Computed values

formula	space group	system	theory	remark	result
Cr₂Mn(0001) slab	No. 164	12.2 Å thick	GGA-PBEsol	doubtful	calculated band gap 0.0 eV
CeRhPb	P-62m	neutral Rh vacancy (next to 6 Ce and 3 Pb), 27-atom cell	GGA-PBEsol	-	density of electronic states g(E) within roughly 0.4 eV on either side of the Fermi level 3.612 states/eV per atom; spin polarisation near the Fermi level 23.58 %; M_tot per cell 2.15 μ_B; maximum atom-resolved spin moment 0.311 μ_B
SrIrRh₂Ga₄	No. 166	Ba at the Sr position, 1 out of 4	r²SCAN+SOC	-	density of electronic states g(E) within roughly 0.4 eV on either side of the Fermi level 0.383 states/eV per atom
MgZn₂Se₃(100) slab	No. 119	10.1 Å thick	r²SCAN+D3(BJ)	-	ionization potential 6.1 eV
HfNH	F-43m	(110) surface, 10.4 Å film	HSE	-	ionization potential 5.0 eV
HfAs(010) slab	No. 63	9.7 Å thick	GGA-PBEsol	-	surface energy γ 1.3 J/m^2
bismuth dioxide(001) slab	No. 15	6.6 Å thick	GGA-PBEsol	-	work function Φ 5.4 eV
Ba₃Sr₃BiSb₂Cl₃	No. 8	-	DFT-LDA	doubtful: it includes the strain energy of another functional's geometry	enthalpy of formation -1.6 eV atom⁻¹
MnFePt₂Ni₈	No. 12	-	r²SCAN+SOC	-	magnetic moment per atom 1.1 μB/atom
LiBaNb₂O₆	No. 123	-	r²SCAN	-	density of electronic states g(E) within roughly 0.4 eV on either side of the Fermi level 0.177 states/eV per atom
Mg3S2Se	Cm	-	vdW-DF3-opt2	doubtful: it includes the strain energy of another functional's geometry	enthalpy of formation -1.5 eV atom⁻¹
Sr2Pd3CuZn4	P-4m2	-	GGA-PBEsol	-	bulk modulus 78 GPa
K₃InBr₄(100) slab	No. 139	13.1 Å thick	HSE	-	calculated Eg^dir 3.628 eV
Al₂GaP₂As(010) slab	No. 44	5.9 Å thick	rev-vdW-DF2	-	CBM depth below vacuum 5.2 eV
CsScS₂(112̄0) slab	No. 160	13.4 Å thick	MGGAC	-	calculated Eg^dir 2.521 eV
LiScIrSb(110) slab	No. 216	4.5 Å thick	vdW-DF3-opt2	-	calculated band gap 0.0 eV